Simulation summary

neodymium gallium oxide (Pnma, no. 62) by r2SCAN -> self-trapped hole (STH) level above Ev 1.36 eV, hole self-trapping energy 0.375 eV
RbTaB2O6 (Pmn2_1, no. 31) by r2SCAN -> self-trapped hole (STH) level above Ev 2.77 eV, hole self-trapping energy 1.11 eV
In(SeO3)(OH) (P-1, no. 2) by r2SCAN -> self-trapped hole (STH) level above Ev 1.93 eV, hole self-trapping energy 0.75 eV
potassium sulfocyanide (Pnma, no. 62) by r2SCAN -> self-trapped hole (STH) level above Ev 2.25 eV, hole self-trapping energy 0.82 eV
CsBC2F8 (P2_1/m, no. 11) by r2SCAN -> self-trapped hole (STH) level above Ev 4.25 eV, hole self-trapping energy 1.668 eV
BaAg2O2 (I41/amd) by r2SCAN -> self-trapped hole (STH) level above Ev 0.55 eV, hole self-trapping energy 0.098 eV
zircon-type lutetium orthoarsenate by r2SCAN -> self-trapped hole (STH) level above Ev 1.80 eV, hole self-trapping energy 0.60 eV, O-centered hole polaron level depth 1.80 eV
cubic perovskite strontium metasilicate by r2SCAN -> self-trapped hole (STH) level above Ev 1.36 eV, hole self-trapping energy 0.32 eV
LuBi3O6 (R-3, no. 148) by r2SCAN -> self-trapped hole (STH) level above Ev 1.21 eV, hole self-trapping energy 0.44 eV, O-centered hole polaron level depth 0.00 eV
Ra3GeO5 (I4/mcm, no. 140) by r2SCAN -> self-trapped hole (STH) level above Ev 1.34 eV, hole self-trapping energy 0.52 eV
Na6ZnZr3Si2O8(PO4)4 (P1, no. 1) by r2SCAN+rVV10 -> self-trapped hole (STH) level above Ev 2.55 eV, hole self-trapping energy 1.119 eV
Ba2NF (R-3m, no. 166) by r2SCAN+rVV10 -> self-trapped hole (STH) level above Ev 0.90 eV, hole self-trapping energy 0.358 eV